Computed values

formula; space group; method; result
V3TeBr7; P1; r²SCAN+U+rVV10; magnetic moment 0.55 μB per atom
MnCN2; Pnnm, No. 58; r2SCAN meta-GGA; "largest atomic moment 4.23 μB; magnetisation 0.00 T; lead of parallel spins over the best other order -71 meV per magnetic atom"
BaMnSbAs; P4/nmm, No. 129; r2SCAN meta-GGA; "volume that the moments add 9.01 %; magnetic deformation 1.71 %"
Na2SrP2; I4/mmm, No. 139; HSE06 hybrid DFT; formation energy -0.64 eV per atom